- ordered GaSb$_{0.5}$P$_{0.5}$ [#122]: r²SCAN+rVV10 density 5.08 g/cm^3, energy above the lowest-energy combination of other phases 34 meV/atom, cohesive energy of the solid 3.43 eV/atom
- AlLiC [#129]: r2SCAN density 2.34 g/cm^3, energy above the lowest-energy combination of other phases 53 meV/atom, cohesive energy of the solid 4.44 eV/atom
- hafnium (Hf) [#220]: PBEsol density 13.76 g/cm^3, energy above the lowest-energy combination of other phases 96 meV/atom, DOS at the Fermi level 1.44 per eV per atom; vs observed: Hf (hexagonal, P63/mmc): density 13.31 g/cm³ (298 K)
- ScMgTmCS$_2$ [#156]: r2SCAN density 5.15 g/cm^3, energy above the lowest-energy combination of other phases 26 meV/atom
- TaMoAs [P4/nmm]: r²SCAN+rVV10 density 11.61 g/cm^3, energy above the lowest-energy combination of other phases 108 meV/atom, cohesive energy of the solid 6.13 eV/atom, DOS at the Fermi level 0.34 per eV per atom
- Sc$_7$Au$_6$AgO$_{14}$ [#2]: r2SCAN density 7.86 g/cm^3, energy above the lowest-energy combination of other phases 11 meV/atom, cohesive energy of the solid 5.69 eV/atom
- GdAg16In15Se16S16 [P2, no. 3]: r²SCAN+rVV10 density 5.39 g/cm^3, energy above the lowest-energy combination of other phases 26 meV/atom, cohesive energy of the solid 3.49 eV/atom
- ordered TbSe$_{0.5}$S$_{0.5}$ [#160]: r2SCAN density 7.80 g/cm^3, energy above the lowest-energy combination of other phases -6 meV/atom, DOS at the Fermi level 0.13 per eV per atom
- PtV26N27 [P-6m2]: r2SCAN density 6.79 g/cm^3, cohesive energy of the solid 5.97 eV/atom, DOS at the Fermi level 0.174 per eV per atom
- Cs2Li6Sb2Te [R-3m]: r²SCAN+rVV10 density 3.60 g/cm^3, energy above the lowest-energy combination of other phases 105 meV/atom, cohesive energy of the solid 2.53 eV/atom
- CoFe$_2$ [#139]: r2SCAN density 8.22 g/cm^3, energy above the lowest-energy combination of other phases -1 meV/atom, cohesive energy of the solid 4.84 eV/atom, DOS at the Fermi level 0.30 per eV per atom
- MgCu$_2$Te$_2$ [#164]: r2SCAN density 6.19 g/cm^3, energy above the lowest-energy combination of other phases 113 meV/atom, cohesive energy of the solid 3.16 eV/atom
- FeTiSb [#186]: r2SCAN density 7.27 g/cm^3, energy above the lowest-energy combination of other phases 121 meV/atom, cohesive energy of the solid 4.22 eV/atom, DOS at the Fermi level 0.48 per eV per atom
- Fe2TiAl [Fm-3m]: r2SCAN density 6.38 g/cm^3, energy above the lowest-energy combination of other phases 43 meV/atom, DOS at the Fermi level 0.78 per eV per atom
- RuCaGe$_3$ [#223]: r2SCAN density 6.52 g/cm^3, cohesive energy of the solid 4.44 eV/atom, DOS at the Fermi level 0.415 per eV per atom
- In32Te15S31Cl2 [Cm]: r2SCAN density 4.27 g/cm^3, energy above the lowest-energy combination of other phases 43 meV/atom, cohesive energy of the solid 3.21 eV/atom
- CsHf4Ti2Si10Te2 [Pmm2]: r²SCAN+rVV10 density 7.02 g/cm^3, cohesive energy of the solid 5.44 eV/atom, DOS at the Fermi level 0.26 per eV per atom
- Ga$_3$O$_{19}$N$_7$ [#146]: r2SCAN density 2.40 g/cm^3, energy above the lowest-energy combination of other phases 102 meV/atom, cohesive energy of the solid 3.88 eV/atom
- PdTiSi [#62]: r2SCAN density 6.87 g/cm^3, energy above the lowest-energy combination of other phases -92 meV/atom, cohesive energy of the solid 5.35 eV/atom, DOS at the Fermi level 0.13 per eV per atom
- InZr$_2$C [#63]: r2SCAN density 7.15 g/cm^3, energy above the lowest-energy combination of other phases 71 meV/atom, cohesive energy of the solid 6.10 eV/atom, DOS at the Fermi level 0.27 per eV per atom; vs observed: InZr2C (P63/mmc): density 7.1 g/cm³
- RuNi [#59]: r2SCAN density 10.94 g/cm^3, energy above the lowest-energy combination of other phases 113 meV/atom, cohesive energy of the solid 5.36 eV/atom, DOS at the Fermi level 0.97 per eV per atom
- Zr$_5$Sb$_3$N [#193]: r2SCAN density 7.82 g/cm^3, cohesive energy of the solid 5.59 eV/atom, DOS at the Fermi level 0.63 per eV per atom
- YSGG garnet: r2SCAN density 5.18 g/cm^3, energy above the lowest-energy combination of other phases -23 meV/atom, cohesive energy of the solid 6.41 eV/atom; vs observed: density 5.2 g/cm³ (garnet)
- Ni$_3$Se$_4$O$_{15}$ [#12]: r²SCAN+U+rVV10 density 4.43 g/cm^3, energy above the lowest-energy combination of other phases 28 meV/atom
- SnNi$_2$Co$_2$Mn$_2$Ge [#166]: r2SCAN density 8.75 g/cm^3, energy above the lowest-energy combination of other phases 20 meV/atom, cohesive energy of the solid 4.29 eV/atom, DOS at the Fermi level 0.59 per eV per atom
- barium digermanate (BaGe$_2$O$_5$) [#64]: r2SCAN density 6.13 g/cm^3, energy above the lowest-energy combination of other phases 29 meV/atom, cohesive energy of the solid 5.24 eV/atom
- Ga$_2$CuCo [#123]: r2SCAN density 8.75 g/cm^3, cohesive energy of the solid 3.66 eV/atom, DOS at the Fermi level 0.234 per eV per atom
- Pb$_2$Sc$_3$N$_2$ [#166]: r²SCAN+rVV10 density 7.51 g/cm^3, energy above the lowest-energy combination of other phases 124 meV/atom, cohesive energy of the solid 5.38 eV/atom, DOS at the Fermi level 0.43 per eV per atom
- Sc$_{11}$Bi$_{12}$AcO$_{36}$ [#1]: r²SCANh density 7.56 g/cm^3, energy above the lowest-energy combination of other phases 43 meV/atom
- Rh$_3$KO$_6$ [#63]: r2SCAN density 4.88 g/cm^3, energy above the lowest-energy combination of other phases 54 meV/atom, cohesive energy of the solid 4.51 eV/atom, DOS at the Fermi level 0.72 per eV per atom
- HfTe$_4$ [#11]: r²SCAN+rVV10 density 7.15 g/cm^3, cohesive energy of the solid 3.92 eV/atom
- Pr$_2$C$_{24}$Br$_5$ [#12]: r²SCAN+rVV10 density 3.76 g/cm^3, energy above the lowest-energy combination of other phases 70 meV/atom, DOS at the Fermi level 0.08 per eV per atom